Computed values

| Crystal | Case | Functional | Remark | max. He depth relative to the highest host atom (positive below, negative above) [angstrom] | Minimum projectile–Hf distance along the trajectory [angstrom] | Minimum projectile–O distance along the trajectory [angstrom] |
|---|---|---|---|---|---|---|
| bare (-111)-oriented monoclinic HfO2 surface | one impact of a neutral 25 eV He atom, incident along the normal, on a line that passes 0.80 Å from O 1.2 Å below the top and 1.59 Å from Hf 1.2 Å below the top, slab at 0 K | r²SCAN molecular dynamics | one trajectory, not a mean | 3.48 | 1.18 | 1.08 |